- HfNb3B4 (Pmm2): r²SCAN incompressibility 252 GPa
- domeykite (Cu3As): r²SCAN incompressibility 113 GPa